According to r²SCAN+rVV10, the (11-20) face of gadolinium monoxide (GdO) [P63/mmc, #194] has an ionization energy of 3.25 eV. According to DFT (PBEsol), the B5GeSi (1 0 0) surface [C2, #5] has an ionization energy of 4.69 eV. According to r²SCAN+rVV10, the CdHg2STe2 (1 0 0) surface [Cmc21, #36] has an ionization energy of 5.54 eV. According to r2SCAN meta-GGA, the (01-12) surface of Al2Cr4O9 [P-3c1] has an ionization energy of 5.16 eV. At the r²SCAN+rVV10 level, the H4Li2O6Te (1 1 0) surface [C2/c, #15] shows an ionization energy of 7.17 eV. According to r2SCAN meta-GGA, the (102) surface of LiAgCu2I4 [I-42m] has an ionization energy of 5.40 eV. At the r2SCAN meta-GGA level, the (0 1 0) face of scandium(III) selenide (Sc2Se3) [Fddd, #70] shows an ionization energy of 5.61 eV. According to DFT (PBEsol), the Hf2LaN10Ta2Y3 (0 1 0) surface [Pm, #6] has an ionization energy of 3.59 eV.